Computed values

Calculations on Nb2Co2GaSb [I-42d, #122] with DFT (r2SCAN) yield a hole effective mass (harmonic mean over directions) of 0.570 mₑ.
Calculations on Ba2IrZnO6 [Fm-3m] with HISS (remark: not the ground state) yield a calculated energy gap between occupied and unoccupied states of 2.276 eV and a maximum local spin moment of 1.526 μ_B.
With AM05, we obtain for CrB-type ScSi an electronic density of states near the Fermi level (within about 0.4 eV) of 0.533 states/eV per atom.
With hybrid DFT (HSE06), we obtain for the (010) surface of AuNi3Sn3 [Cm] (6.0 Å film) an electronic density of states near the Fermi level (within about 0.2 eV) of 0.409 states/eV per atom.